Calculated properties

We ran RPBE on carbon interstitial impurity at the (110) twin interface in MnP-type NiSi (one solute atom per 0.68 nm²) (remark: not checked against measurements) and found that its interstitial segregation energy from bulk NiSi at the lowest-energy segregation site (negative if exothermic) is -0.67 eV.
When interstitial N at the coincidence interface of Pnma NiSi(010) with two sheets of graphene (one solute atom per 1.13 nm², matched at 4:21 surface cells, rotated by 12.6°, graphene strained by 2.4% and 1%) is calculated with rev-vdW-DF2 (remark: not checked against measurements; an idealized interface, with no sites tried inside the graphene), the interstitial segregation energy from bulk NiSi at the lowest-energy segregation site (negative if exothermic) is -2.79 eV.